Computed values

Crystal, Case, Functional, Remark, Pseudocubic short-axis length [Å], Middle pseudocubic lattice parameter [Å], Longest pseudocubic lattice parameter [Å]
antipolar orthorhombic (Pbca) ZrO2 with Al on 6.25% of the cation sites and compensating vacancies on 1.56% of the O sites, "clamped to the polar phase's (001) plane at -2% biaxial strain, in its own lowest orientation, one quasi-random Zr30Al2O63 cell", LDA, not checked against measurements, 4.900, 5.086, 5.191
"Nb,N-codoped t-ZrO₂ (P42/nmc) with 3.12% Nb on the cation sublattice and 1.56% N on the anion sublattice", "no applied stress, one SQS realization with cell contents Zr₃₁NbO₆₃N", LDA, not checked against measurements, 5.031, 5.031, 5.110